With B3LYP-D4/C-PCM with no outer waters, we obtain for [Co(C6H5O7)(H2O)3]⁻ dissolved in water (octahedral, quartet, ligand bound by 1 alcohol OH and 2 carboxyl O, protonated at coordinated alcohol O; ligand, in any protonation state: citrate) a shortest bond length from Co to the ligand's carboxyl O of 2.057 Å, a longest bond length from Co to the ligand's carboxyl O of 2.064 Å, a bond length from Co to the ligand's alcohol OH of 2.113 Å, a shortest bond length from Co to water of 2.136 Å and a longest bond length from Co to water of 2.157 Å.